Calculated properties

* the reaction CF3C(O)2CC(CF3)O* → CF3C(O)CC(CF3)O* + O* on Rh(100): optB88-vdW//rev-vdW-DF2 (remark: the same calculation in rev-vdW-DF2 missed its lab check) activation energy (Ea) relative to the adsorbed reactant state 0.16 eV
* the reaction HCHO* → HCO* + H* on Ru(0001) precovered with 0.6 cymene per nm², 1.59 nm² cell, cymene: p-cymene: optB88-vdW//rev-vdW-DF2 (remark: the same calculation in rev-vdW-DF2 missed its lab check on clean surfaces' barriers) activation energy (Ea) relative to the adsorbed reactant state 0.20 eV